Simulation summary

* a-InGaZnO4 at a low density of 5.53 g/cm³, Ga atom (bonded to 4 O; 2.94 Å from the defect) at interstitial H (charge -1; as a hydroxyl; nearest metals Zn at 2.4 Å, Zn at 2.4 Å, Ga at 2.5 Å, In at 2.9 Å and Ga at 2.9 Å): LAK on r2SCAN geometries (remark: such values missed their lab check; a learned potential made the glass; metals trap two of the electrons, and in HSE06 such forms are almost never as stable as charge +1; includes a lasting rearrangement of the glass) ⁷¹Ga C_Q -17.1 MHz